DFT results

At the PBEsol level, the (110) surface of Co3Zn (P4/mmm) (3.6 Å film) shows a γ_surf of 2.36 J/m2. According to PET-MAD-S 1.6 (machine-learned potential), the (101) surface of PdAgSn4 (P4/mmm) (3.8 Å film) has a γ_surf of 0.50 J/m2. Experiment gives InAs (F-43m) a surface energy of 0.43 J/m² (single crystal, (110) face, indentation). At the WC level, indium arsenide(001) surface (P4_2/mnm, no. 136) (10.8 Å film) (remark: doubtful: it includes the strain energy of another functional's geometry) shows a γ_surf of 0.50 J/m2. According to PET-OMAD-S (machine-learned potential), W4Mo3(110) surface (C2/m, no. 12) (13.0 Å film) has a γ_surf of 3.56 J/m2. At the r2SCAN level, niobium oxide arsenate(100) surface (P4/n, no. 85) (9.9 Å film) shows a γ_surf of 1.22 J/m2. According to WC, the (010) surface of Zr2TiN2 (C2/m) (4.6 Å film) (remark: doubtful: it includes the strain energy of another functional's geometry) has a γ_surf of 1.86 J/m2. At the r2SCAN level, the (11-20) surface of V4SnC2Se (P-6m2) (6.2 Å film) shows a γ_surf of 1.92 J/m2. According to MACE-MPA-0 (machine-learned potential), Sc7Co2Se2(010) surface (Imm2, no. 44) (20.7 Å film) has a γ_surf of 1.57 J/m2. At the r2SCAN level, Ag2SiAs2(110) surface (I-42d, no. 122) (12.0 Å film) shows a γ_surf of 0.49 J/m2. At the r2SCAN+D3(BJ)-ATM level, the (010) surface of Ca3Mg2In3 (Immm) (12.3 Å film) (remark: doubtful: it includes the strain energy of another functional's geometry) shows a γ_surf of 0.76 J/m2. At the PBEsol level, CrZn4(110) surface (I4/m, no. 87) (12.6 Å film) shows a γ_surf of 1.13 J/m2. At the PET-OMAD-S (machine-learned potential) level, Rh2Zn(001) surface (I4/mmm, no. 139) (16.4 Å film) shows a γ_surf of 2.77 J/m2. According to SevenNet-0 (machine-learned potential), the (100) surface of ZrRhAg2 (I4/mmm) (5.7 Å film) has a γ_surf of 1.50 J/m2. According to HSE06, Zr2N2Se(10-11) surface (P6_3/mmc, no. 194) (12.2 Å film) has a γ_surf of 1.72 J/m2. According to LDA, YCuBi2(100) surface (P4/nmm, no. 129) (9.0 Å film) (remark: doubtful: it includes the strain energy of another functional's geometry) has a γ_surf of 0.85 J/m2. At the MS-B86bl level, the (11-20) surface of NbAuAl (P-6m2) (6.6 Å film) (remark: doubtful: it includes the strain energy of another functional's geometry) shows a γ_surf of 1.80 J/m2. According to r2SCAN, the (110) surface of VCrFeSi (F-43m) (8.0 Å film) (remark: doubtful) has a γ_surf of 2.20 J/m2. According to GAM, AgCu2Al(110) surface (P4mm, no. 99) (8.7 Å film) (remark: doubtful: it includes the strain energy of another functional's geometry) has a γ_surf of 1.23 J/m2. According to PBEsol, Li2NbO3(010) surface (C2/m, no. 12) (8.8 Å film) has a γ_surf of 1.71 J/m2. At the SevenNet-0 (machine-learned potential) level, BaSrCrO4(110) surface (P2_1/m, no. 11) (8.0 Å film) shows a γ_surf of 0.48 J/m2. According to PET-OMAD-S (machine-learned potential), Ti3Ru4Al(100) surface (I4/mmm, no. 139) (4.3 Å film) has a γ_surf of 2.51 J/m2. According to r2SCAN+SOC, Sr3PdSn3Bi2(10-10) surface (P-62m, no. 189) (14.1 Å film) (remark: doubtful: it includes the strain energy of another functional's geometry) has a γ_surf of 0.35 J/m2. According to PET-OMAD-S (machine-learned potential), the (100) surface of Ag2GeS3 (Imm2) (3.8 Å film) has a γ_surf of 0.24 J/m2. At the MS0 level, Ca3Ag2(101) surface (P4/mbm, no. 127) (11.4 Å film) (remark: doubtful: it includes the strain energy of another functional's geometry) shows a γ_surf of 0.73 J/m2. As measured, TiO2 (brookite, Pbca) has a mean surface energy of 1 J/m² (calorimetry). According to SevenNet-l3i5 (machine-learned potential), brookite titanium dioxide(010) surface (13.8 Å film) has a γ_surf of 0.80 J/m2. At the HISS level, the (001) surface of ZrGe3 (Cmcm) (7.6 Å film) (remark: doubtful: it includes the strain energy of another functional's geometry) shows a γ_surf of 1.08 J/m2. At the PBEsol level, CoCu3(010) surface (C2/m, no. 12) (7.4 Å film) shows a γ_surf of 2.15 J/m2. According to PBEsol, In3Al2P3Sb2(010) surface (Cm, no. 8) (4.2 Å film) has a γ_surf of 0.51 J/m2. At the r2SCAN level, Au3InSbBi(010) surface (P2_1/m, no. 11) (8.2 Å film) (remark: doubtful: it includes the strain energy of another functional's geometry) shows a γ_surf of 0.37 J/m2. At the HSE12s level, YRe4Si2(001) surface (P4_2/mnm, no. 136) (6.2 Å film) (remark: doubtful: it includes the strain energy of another functional's geometry) shows a γ_surf of 3.23 J/m2. At the r2SCAN level, Co4Pt5Cu(101) surface (P4/mmm, no. 123) (10.6 Å film) (remark: doubtful: the cells may differ in a second way, such as a distortion that only some of them made, so their differences needn't come from the stated change) shows a γ_surf of 2.06 J/m2. At the LDA level, CaAuBiSe3(100) surface (P2_1/m, no. 11) (15.1 Å film) (remark: doubtful: it includes the strain energy of another functional's geometry) shows a γ_surf of 0.57 J/m2.